Calculated properties

crystal & case & functional & remark & result \\
\hline
ZnEt2 adsorbed on fluorinated α-Al2O3(0001), with 15.3 bridging F per nm² & coverage 0.73 per nm², intact & RPA@PBEsol//r²SCAN+rVV10 & not checked against measurements & electronic adsorption energy ΔE_ads, exothermic negative -0.24 eV \\
HCl on the fluorinated rutile SnO2(110) surface carrying 4.7 terminal and 4.7 bridging F atoms per nm² & coverage 0.78 per nm², intact & HSE06-D3//r²SCAN+rVV10 & not checked against measurements; depends on the slab's thickness & electronic adsorption energy ΔE_ads, exothermic negative -0.33 eV \\
adsorbed NF3 on a bare monoclinic ZrO2 (-111) surface & coverage 0.75 per nm², intact & RPBE-D3//r²SCAN+rVV10 & not checked against measurements; at best metastable, as a reacted form is lower in r2SCAN+rVV10 & electronic adsorption energy ΔE_ads, exothermic negative -0.19 eV \\
CoCp(CO)2 adsorbed on bare Ir(111) & coverage 0.98 per nm², intact & r²SCAN+rVV10 in VASP & this method missed its lab check; partly dissociated, with a bond stretched by over 18%; at best metastable, as a reacted form is lower in r2SCAN+rVV10 & electronic adsorption energy ΔE_ads, exothermic negative -2.92 eV \\
CH3* on Rh(211) & - & r²SCAN+rVV10//rev-vdW-DF2 & the same calculation in rev-vdW-DF2 missed its lab check; the slab's lower magnetic state isn't used & adsorbate binding energy (negative = attractive) -2.40 eV; ΔE_form (ref. CH4(g) and H2(g)) -0.06 eV \\
H2S adsorbate on a bare β-Ga2O3(010) slab & coverage 0.73 per nm², intact & HSE06-D3//r²SCAN+rVV10 & not checked against measurements; the surface is metastable, as it has a lower form; at best metastable, as a reacted form is lower in r2SCAN+rVV10 & electronic adsorption energy ΔE_ads, exothermic negative -1.05 eV \\
HF adsorbate on a bare β-Mo2N(001) slab & coverage 0.69 per nm², intact & vdW-DF2 & the same calculation in r2SCAN+rVV10 missed its lab check; the surface is metastable, as it has a lower form & electronic adsorption energy ΔE_ads, exothermic negative -0.34 eV \\
CF2 adsorbed on the bare (0001) facet of Ti & coverage 0.84 per nm², intact & r²SCAN+rVV10 & this method missed its lab check; the slab's magnetism is unchecked; the slab's magnetism is probably much exaggerated; at best metastable, as a reacted form is lower in r2SCAN+rVV10 & electronic adsorption energy ΔE_ads, exothermic negative -3.20 eV \\
CO2* on Mo(110) & - & optB88-vdW//rev-vdW-DF2 & the same calculation in rev-vdW-DF2 missed its lab check & adsorbate binding energy (negative = attractive) -1.54 eV; ΔE_form with H2O, CH4 and H2 gases as the energy reference 0.33 eV \\
NH3 adsorption complex on OH-covered amorphous SiO2, with 4.1 OH groups/nm² & coverage 0.69 per nm², intact & CCSD(T)-corrected RPA+rSE//r²SCAN+rVV10 & this method missed its lab check; one small patch, and a learned potential made the glass; the surface is metastable, as it has a lower form & electronic adsorption energy ΔE_ads, exothermic negative -0.80 eV \\
adsorbed PCl3 on clean Pnma NiSi(010), with b the shortest cell edge & coverage 0.89 per nm², intact & rev-vdW-DF2 & not checked against measurements; may include a relaxation of the slab itself; the thin slab distorts; the surface is metastable, as it has a lower form; at best metastable, as a reacted form is lower in r2SCAN+rVV10 & electronic adsorption energy ΔE_ads, exothermic negative -2.11 eV \\
HCN adsorbed on Al-terminated γ-TiAl(110) & - & rev-vdW-DF2 & this method missed its lab check & adsorbate binding energy (negative = attractive) -2.53 eV; ΔE_form with CH4, NH3 and H2 gases as the energy reference 0.68 eV \\
Si(nPr)Cl3 adsorbed on β-Si3N4(0001) with 6.0 F and 6.0 NH per nm² & coverage 0.67 per nm², intact & r²SCAN+rVV10 & not checked against measurements & electronic adsorption energy ΔE_ads, exothermic negative -0.52 eV \\
SiF3CH3 adsorption on Si-terminated MnP-type RhSi(011), axes ordered b < a < c & - & r²SCAN+rVV10//rev-vdW-DF2 & the same calculation in rev-vdW-DF2 missed its lab check & adsorbate binding energy (negative = attractive) -0.39 eV; ΔEf [CH4(g)/SiH4(g)/HF(g)/H2(g) reference] -4.50 eV \\
SiH2Cl2 adsorbed on a free monolayer of WS2 & coverage 0.72 per nm², intact & r²SCAN+rVV10 & not checked against measurements & electronic adsorption energy ΔE_ads, exothermic negative -0.32 eV \\
HNMe2 adsorbed on Si(100)-(2×1), with one NH2 and one H on each dimer, and every NH2 on the same side of the row & coverage 0.85 per nm², intact & RPBE-D3//r²SCAN+rVV10 & not checked against measurements & electronic adsorption energy ΔE_ads, exothermic negative -0.49 eV \\
CH3OH/Ru(0001) with 1.9 EtCp nm⁻² preadsorbed & 1.59 nm² cell & r²SCAN+rVV10//rev-vdW-DF2 & the same calculation in rev-vdW-DF2 missed its lab check on clean surfaces & adsorbate binding energy (negative = attractive) -0.62 eV \\
C2H4 adsorbed on Al-terminated θ-CuAl2(001) & - & rev-vdW-DF2 & this method missed its lab check & adsorbate binding energy (negative = attractive) -1.19 eV; ΔE_form (ref. CH4(g) and H2(g)) 1.17 eV \\
CF2 precursor or gas species adsorbed on hydroxylated anatase TiO2(001), terminal OH site density 4.7/nm² & coverage 0.78 per nm², intact & rev-vdW-DF2//r²SCAN+rVV10 & not checked against measurements; the gap nearly closes, so it's sensitive to the cell and method; the real surface's reconstruction is left out; a bond of the surface opens & electronic adsorption energy ΔE_ads, exothermic negative -1.47 eV \\
MoOCl4 adsorbed on bare monoclinic WO3(001) & coverage 0.92 per nm², intact & RPBE-D3//r²SCAN+rVV10 & not checked against measurements & electronic adsorption energy ΔE_ads, exothermic negative -0.78 eV \\
AlH2(N(CH3)2) on the Al/Rh-terminated RhAl(110) surface & - & optB88-vdW//rev-vdW-DF2 & the same calculation in rev-vdW-DF2 missed its lab check & adsorbate binding energy (negative = attractive) -3.02 eV; E_form using solid Al and CH4, NH3 and H2 gases as references -0.87 eV \\
InEt3 adsorbed on bare amorphous InGaZnO4 & coverage 0.86 per nm², intact & HSE06-D3//r²SCAN+rVV10 & not checked against measurements; one small patch, and a learned potential made the glass; at best metastable, as a reacted form is lower in r2SCAN+rVV10 & electronic adsorption energy ΔE_ads, exothermic negative -2.06 eV \\
atomic O on the bare rutile GeO2(110) surface & coverage 0.93 per nm² & r²SCAN+rVV10 & not checked against measurements; depends on the slab's thickness & electronic adsorption energy ΔE_ads, exothermic negative -1.72 eV; E(adsorbate/surface) − E(surface) − ½E(O2) 1.11 eV \\
C2H4* on W(110) & - & optB88-vdW//rev-vdW-DF2 & the same calculation in rev-vdW-DF2 missed its lab check & adsorbate binding energy (negative = attractive) -1.70 eV; ΔE_form (ref. CH4(g) and H2(g)) 0.61 eV \\